DFT-PBEsol predicts that CsGaOSe [Pmm2, orthorhombic] (at 0.5 GPa) has a density of states within about 0.2 eV of the Fermi level of 0.219 states/eV per atom and a mean Fermi velocity of 3.416 10⁵ m/s. DFT (LDA) predicts that CaRuO3 [I4/mcm, tetragonal] has a density of states within about 0.2 eV of the Fermi level of 0.767 states/eV per atom, a spin polarisation near the Fermi level of -19.16 % and a largest spin moment on one atom of 0.667 μB.